According to r2SCAN+SOC, Ba9Ga4 intermetallic (I4/m) (remark: doubtful: it includes the strain energy of another functional's geometry) has a heat of formation of -0.3 eV per atom.
According to LDA, Ga-site Mn (site 1 of 2) in hexagonal gallium(III) sulfide (1/12 substitution) has a total spin magnetic moment of the cell of 4 μ_B and a largest local magnetic moment (spin contribution) of 4.289 μ_B.
According to SevenNet-l3i5 (machine-learned potential), a (110)-oriented surface of Mn5Fe2Ni3 intermetallic (P4/mmm) (t_film = 8.0 Å) has an E_surf of 1.4 J/m².
At the r2SCAN level, MgTaRu2 intermetallic (Fm-3m) shows a length of lattice vector a of 6.224 Å.
According to HSE12s, neutral interstitial Rb in RbCuF3 (rubidium copper trifluoride) (P4/mbm) (supercell size: 30 atoms) has a DOS within ~0.4 eV of EF of 0.222 states/eV per atom.
According to PET-MAD-S 1.6 (machine-learned potential), Sr5Ga2Bi intermetallic (I4/mcm) has a Hill-averaged shear modulus GH of 16.26 GPa, an aggregate Young's modulus Y (VRH) of 40.75 GPa, an elastic stiffness c11 of 43.94 GPa, an elastic stiffness c12 of 17.62 GPa, an elastic stiffness c13 of 21.13 GPa and an elastic stiffness c33 of 39.61 GPa.
At the SevenNet-l3i5 (machine-learned potential) level, MgGa8 intermetallic (I4/mmm) (remark: doubtful: it relaxed to a cell whose proportions differ from the given one's by over 8%) shows a cell volume per atom of 19 Å³ per atom.
At the r2SCAN level, a neutral Ag vacancy in YAg4Al8 intermetallic (C2/m) (supercell size: 26 atoms) shows a DOS within ~0.4 eV of EF of 0.288 states/eV per atom.
At the HISS+SOC level, a (100)-oriented surface of KGeNO (Pca21) (t_film = 11.5 Å) shows a calculated smallest valence-to-conduction band gap at the same k-point of 4.407 eV.
According to HSE06, a (110)-oriented surface of silver indium hafnium sulfide (AgInHfS3) (Cmcm) (t_film = 3.5 Å) has a CBM depth below vacuum of 4.2 eV.
At the HSE06 level, F substituting for N (site 2 of 2) in Sc5MoN6 (C2/m) (1 in 18) (remark: doubtful: the cells may differ in a second way, such as a distortion that only some of them made, so their differences needn't come from the stated change) shows an energy of substitution of -2.2 eV.
According to r2SCAN, Cd6Zn6S9Te2Se (P31m) has an average electron effective mass of 0.16 mₑ.